tetragonal SrNbRuAs₂ (space group I4̄m2, #119) by DFT (r2SCAN) → elastic tensor component C11 141 GPa, elastic tensor component C12 89.3 GPa, elastic tensor component C13 60.0 GPa, elastic tensor component C33 104 GPa, elastic tensor component C44 11.9 GPa, elastic tensor component C66 27.0 GPa
monoclinic MnV(PO₄)₂ (space group P2₁/m, #11) by r²SCAN+U → elastic tensor component C46 4.6 GPa
orthorhombic Al₃O₃N (space group Pnma, #62) by DFT (r2SCAN) → elastic tensor component C44 198 GPa, elastic tensor component C55 203 GPa, elastic tensor component C66 95.0 GPa
monoclinic Ca₃NiPd (space group P2₁/m, #11) by DFT (r2SCAN) → elastic tensor component C11 66.1 GPa, elastic tensor component C12 33.0 GPa, elastic tensor component C13 27.0 GPa, elastic tensor component C22 72.2 GPa, elastic tensor component C23 38.7 GPa, elastic tensor component C33 53.2 GPa
Tb7CoI12 (space group R-3) by r²SCAN+rVV10 → elastic tensor component C15 -0.6 GPa
Y4Sn2Sb (space group I-42d) by DFT (r2SCAN) → elastic tensor component C11 124 GPa, elastic tensor component C12 40.9 GPa, elastic tensor component C13 33.7 GPa, elastic tensor component C33 124 GPa, elastic tensor component C44 28.6 GPa, elastic tensor component C66 31.5 GPa
monoclinic Ba₄Ag₃Te (space group Pm, #6) by DFT (r2SCAN) → elastic tensor component C11 34.7 GPa, elastic tensor component C12 16.8 GPa, elastic tensor component C13 14.0 GPa, elastic tensor component C22 37.0 GPa, elastic tensor component C23 21.6 GPa, elastic tensor component C33 37.1 GPa
tetragonal FeSc(AsO₄)₂ (space group I4̄m2, #119) by r²SCAN+U → elastic tensor component C11 262 GPa, elastic tensor component C12 71.0 GPa, elastic tensor component C13 129 GPa, elastic tensor component C33 364 GPa, elastic tensor component C44 79.2 GPa, elastic tensor component C66 40.2 GPa
cubic Sc₂CoGa (space group Fm3̄m, #225) by DFT (r2SCAN) → elastic tensor component C11 143 GPa, elastic tensor component C12 67.2 GPa, elastic tensor component C44 76.9 GPa
monoclinic Ba₃Sn₂P₄ (space group P2₁/c, #14) by r²SCAN+rVV10 → elastic tensor component C44 33.6 GPa, elastic tensor component C55 33.7 GPa, elastic tensor component C66 29.8 GPa, elastic tensor component C15 -10.6 GPa, elastic tensor component C25 10.6 GPa, elastic tensor component C35 0.9 GPa
orthorhombic YFeC₂ (space group Amm2, #38) by DFT (r2SCAN) → elastic tensor component C11 217 GPa, elastic tensor component C12 50.9 GPa, elastic tensor component C13 77.3 GPa, elastic tensor component C22 390 GPa, elastic tensor component C23 132 GPa, elastic tensor component C33 309 GPa
tetragonal La₄Zn (space group I4/mmm, #139) by DFT (r2SCAN) → elastic tensor component C11 61.2 GPa, elastic tensor component C12 12.1 GPa, elastic tensor component C13 22.4 GPa, elastic tensor component C33 48.7 GPa, elastic tensor component C44 30.2 GPa, elastic tensor component C66 15.9 GPa
monoclinic MnSO₃·3H₂O (space group P2₁/c, #14) by r²SCAN+U+rVV10 → elastic tensor component C46 1.2 GPa
monoclinic AgSbTe (space group C2/m, #12) by r²SCAN+rVV10 → elastic tensor component C11 80.4 GPa, elastic tensor component C12 40.3 GPa, elastic tensor component C13 33.9 GPa, elastic tensor component C22 80.6 GPa, elastic tensor component C23 49.6 GPa, elastic tensor component C33 71.1 GPa
monoclinic V₄Ru₅Ir (space group C2/m, #12) by DFT (r2SCAN) → elastic tensor component C44 147 GPa, elastic tensor component C55 118 GPa, elastic tensor component C66 157 GPa, elastic tensor component C15 20.3 GPa, elastic tensor component C25 3.9 GPa, elastic tensor component C35 -28.6 GPa
Np(SeO3)2 (space group P21/c) by DFT (r2SCAN) → elastic tensor component C44 34.8 GPa, elastic tensor component C55 21.4 GPa, elastic tensor component C66 32.0 GPa, elastic tensor component C15 9.3 GPa, elastic tensor component C25 10.2 GPa, elastic tensor component C35 5.7 GPa